Simulation summary

r2SCAN predicts that the CsCl-type IrAl(110)/15.8 O atoms per nm²/CsCl-type IrAl(110) junction (lower layer first, close-packed rows parallel) (remark: this method missed its lab check; an idealized interface; the parted faces rebuild; it has moments that may be an artifact; a lower structure may exist) has a minimum work of separation of 1.57 J/m^2.